First-principles data

* HgSnAs2 (Pmn21): PBEsol calculated density 6.832 g/cm3, mean nearest-neighbour distance 2.609 angstrom
* ordered Ta0.5Nb0.5B2 (Pmmm): PBEsol (remark: doubtful) D(E) averaged from about 0.4 eV below to about 0.4 eV above E_F 0.313 states/eV per atom
* AuCuO2 (R-3m), in the unit cell of YCuO2: AM05+U D(E) averaged from about 0.2 eV below to about 0.2 eV above E_F 0.534 states/eV per atom, mean magnitude of the group velocity on the Fermi surface 2.801 10⁵ m/s
* C12H12N2Te2 (P-1), P = 6 GPa: HSE06+D3 cell parameter a 6.346 angstrom, b-axis length 6.790 angstrom, c-axis length 7.193 angstrom, calculated density 2.900 g/cm3, mean nearest-neighbour distance 1.210 angstrom, minimum distance from Te to its nearest neighbors 2.089 angstrom
* AuSnSb (P3m1): HSE06 (remark: doubtful: it includes the strain energy of another functional's geometry) energy difference ΔE with respect to the P-43m phase -54.80 meV per atom
* Cs2RbCrF6 (Fm-3m): HSE06 Hill-averaged Poisson ratio 0.311, longitudinal sound velocity v_l (polycrystalline) 3.514 km s⁻¹, polycrystalline shear wave velocity 1.839 km s⁻¹, θ_D from the mean sound velocity 226.5 K
* TaS2 (R-3m), under uniaxial strain of +2% in the [0001] direction: r2SCAN+rVV10 D(E) averaged from about 0.2 eV below to about 0.2 eV above E_F 0.500 states/eV per atom
* Si5CSn4 (R3m), under biaxial strain of -0.5% in the (11-20) plane: PET-OMAD-S (machine-learned potential) atomic volume 23.0 Å3/atom
* BaSrRu2O6 (P3m1): SevenNet-0 (machine-learned potential) ΔE_f -1.78 eV atom⁻¹
* MoCo3B2 (P6/mmm), in the unit cell of NbCo3B2: r2SCAN (remark: doubtful) net magnetization 0.27 μ_B/atom
* CsLaPb2O6 (P4/mmm): r2SCAN+D3(BJ) calculated band-gap energy 0.00 eV
* Ca2MgAsN (P4/mmm): r2SCAN stiffness matrix element C44 67.30 GPa, Hill-averaged Poisson ratio 0.171, longitudinal sound velocity v_l (polycrystalline) 6.833 km s⁻¹, polycrystalline shear wave velocity 4.306 km s⁻¹, θ_D from the mean sound velocity 527.3 K
* TiAl2 (I41/amd), under biaxial strain of +1% in the (001) plane: r2SCAN strain along the (001) plane normal -0.563 %
* MgZrCoIn (F-43m), in the unit cell of MgZrIrIn: LDA (remark: doubtful) maximum atom-resolved spin moment 0.000 Bohr magnetons, stiffness matrix element C11 127.8 GPa, stiffness matrix element C12 77.17 GPa
* HgGeTe (P3m1): LDA (remark: without LO-TO splitting) maximum zone-center phonon frequency (no LO-TO splitting) 153 cm⁻¹
* MgZrPt4Ga2 (Amm2), under biaxial strain of +3% in the (001) plane: r2SCAN first-shell Zr bond distance (max.) 2.944 angstrom, strain along the (001) plane normal -3.663 %